DFT results

[r2SCAN+U] KYMnWO₆ (space group P2₁): theoretical band gap = 2.69 eV
[DFT-r2SCAN] CaBe2Ge2-type LaNi₂As₂: bulk modulus = 124 GPa
[DFT-r2SCAN] Sn3Se3S (space group P21/m): energy of formation = -0.43 eV/atom
[r2SCANh] wurtsalt ZnZrN₂: net moment = 0.00 μB/atom
[DFT-r2SCAN] PtSnTe (space group P213): volume = 23.4 Å³/atom
[DFT-r2SCAN] Zr₂IrAl₃ (space group R3̄m), (123̄2) surface: surface energy = 2.06 J/m2
[DFT-HSE06] 2H-MoSe2 (space group P63/mmc): theoretical least direct gap = 1.82 eV; vs experiment: smallest direct gap = 1.6 eV (2H)
[DFT-r2SCAN] AgVCl₅ (space group P1̄): density = 3.32 g/cm³, energy above competing phases = 11 meV/atom, cohesive energy = 3.19 eV/atom
[DFT-r2SCAN] Cr₃CAs (space group Cmcm), (130) surface: surface energy = 1.13 J/m2
[DFT-r2SCAN] MnCoGa (space group I4mm): bulk modulus = 157 GPa
[G0W0 with the Bethe-Salpeter equation (from r2SCAN)] CaGe₂O₅ (space group Pbam): theoretical optical gap by G0W0 and the Bethe-Salpeter equation = 5.40 eV, energy of the lowest direct exciton by G0W0 and the Bethe-Salpeter equation = 5.40 eV, theoretical binding energy of the exciton that the optical gap counts = 0.32 eV
[DFT-r2SCAN] Y₂Rh₂Au (space group Cmmm): bulk modulus = 104 GPa
[DFT-r2SCAN] ThCoSi₃ (space group I4mm): bulk modulus = 140 GPa
[DFT-r2SCAN] CrSe2 (space group P-3m1): energy of formation = -0.65 eV/atom
[r2SCAN+rVV10] rubidium metaarsenite (RbAsO₂) (space group Pbcm): bulk modulus = 25 GPa
[r2SCAN+U] TiV2O4 (space group P-1): net moment = 0.00 μB/atom